At the LAK level, wurtzite SiGe (P63mc) shows a volume of 22 Å³/atom.
According to rev-vdW-DF2, Al2CTe (R3m) has a volume of 20 Å³/atom.
At the HSE06@PBE level, HfPtSe4 (P2/m, #10) shows a theoretical band gap of 0.5 eV.
At the PBEsol level, Ti4PdPt3Sn4 (P-43m, #215) shows a volume of 19 Å³/atom.
According to LAK, WHfO4 (Cmmm) has a theoretical band gap of 0.0 eV.
At the PBEsol level, CoIr2 (P-3m1) (+1% biaxial strain in the (0001) plane) shows a volume of 13 Å³/atom.
At the r2SCAN level, L12 LaPb3 (Pm-3m, #221) (remark: doubtful) shows a mean Fermi velocity of 5.751 10⁵ m/s.
According to PW91, Cs2NaInI6 (P4/mmm) (remark: doubtful: it includes the strain energy of another functional's geometry) has an energy of formation of -1.3 eV/atom.
According to PBE, Ag3Cu3Sn2 (Pm, #6) (+1% biaxial strain in the (100) plane) has a lattice constant a of 5.123 Å, a lattice constant b of 4.644 Å, a lattice constant c of 5.786 Å, a density of 9.070 g/cm³, a mean distance to the nearest neighbour of 2.798 Å and a shortest distance from Sn to its first shell of neighbours of 2.794 Å.
At the Stillinger-Weber (force field) level, wurtzite GaN (P63mc) (-0.75% biaxial strain in the (0001) plane) shows an energy relative to the unstrained cell of 1.657 meV/atom and a mean in-plane stress, positive in tension of -3.107 GPa.
According to optB88-vdW, ZrMoC2 (R-3m, #166) (-3.6% uniaxial strain along [0001]) has a density of states within about 0.2 eV of the Fermi level of 0.366 states/eV per atom, a mean Fermi velocity of 4.680 10⁵ m/s, an energy relative to the unstrained cell of 20.68 meV/atom and a uniaxial stress, positive in tension of -15.92 GPa.
According to MACE-MPA-0 (machine-learned potential), Fe3CoNi8 (P2/m, #10) has a bulk modulus of 206 GPa.
According to HSE06, Ga4TeSe2S (P3m1) has a theoretical smallest direct gap of 1.388 eV.
According to PET-OMAD-S (machine-learned potential), In2GaTe3 (P-3m1) (remark: without LO-TO splitting) has a top optical phonon of 123 cm-1.
At the PET-OMat-S (machine-learned potential) level, NbW (Pm-3m, #221) shows an energy relative to the Cmmm order of 12.64 meV/atom.
According to PBEsol, VCrSi2 (P21) has an energy of formation of -0.4 eV/atom.